First-principles data

According to r2SCAN+rVV10, C6H6N2O8U (space group Pc) has a n(U 6d) per atom summed over filled states of 1.7, a U 6d-band center vs. VBM (occupied states) of -3.52 eV, a n(U 5f) per atom summed over filled states of 2.6, a U 5f-band center vs. VBM (occupied states) of -1.87 eV, a n(C 2p) per atom summed over filled states of 2.4 and a C 2p-band center vs. VBM (occupied states) of -5.52 eV.

According to r2SCAN+U, ZnVP$_{2}$O$_{7}$ (space group #2) has a n(Zn 3d) per atom summed over filled states of 10, a Zn 3d-band center vs. VBM (occupied states) of -6.90 eV, a n(V 3d) per atom summed over filled states of 3.4, a V 3d-band center vs. VBM (occupied states) of -0.72 eV, a n(P 3p) per atom summed over filled states of 1.0 and a P 3p-band center vs. VBM (occupied states) of -8.04 eV.

According to r2SCAN, Ag$_{2}$PdPt$_{3}$S$_{8}$ (space group #10) has a n(Ag 4d) per atom summed over filled states of 9.8, an Ag 4d-band center vs. VBM (occupied states) of -3.56 eV, a n(Pd 4d) per atom summed over filled states of 8.6, a Pd 4d-band center vs. VBM (occupied states) of -4.08 eV, a n(Pt 5d) per atom summed over filled states of 8.3 and a Pt 5d-band center vs. VBM (occupied states) of -3.83 eV.

At the r2SCAN+rVV10 level, Pr3OsI3 (space group P21/m) shows a n(Pr 5d) per atom summed over filled states of 2.1, a Pr 5d-band center vs. VBM (occupied states) of -2.53 eV, a n(Os 5d) per atom summed over filled states of 7.2, an Os 5d-band center vs. VBM (occupied states) of -1.84 eV, a n(I 5p) per atom summed over filled states of 5.3 and an I 5p-band center vs. VBM (occupied states) of -4.30 eV.